Task: estimate the optPBE-vdW result for triclinic Ir₂Cu₂S₅O (space group P1, no. 1) (remark: doubtful: it includes the strain energy of another functional's geometry).
Answer: E_mix (ref. IrCuO₃ and IrCuS₃, both C2/m) 46.81 meV per atom

Task: estimate the SevenNet-l3i5 (machine-learned potential) result for monoclinic Ir₂Cu₂S₃O₃ (space group Cm, no. 8) (remark: doubtful: the cell and its end members may not have kept one structure).
Answer: E_mix (ref. IrCuO₃ and IrCuS₃, both C2/m) 115.6 meV per atom

Q: What does PBEsol give for Ir2Cu2SO5 (space group Cm) (remark: doubtful: the cell and its end members may not have kept one structure)?
A: The E_mix (ref. IrCuO₃ and IrCuS₃, both C2/m) is 42.73 meV per atom.